Computed values

We ran PBE+D3 on B2 AlPd and found that its enthalpy of formation is -0.89 eV atom⁻¹. In the lab, AlPd (phase not stated) shows a formation enthalpy of -39 kcal/mol, or -0.846 eV/atom (298 K).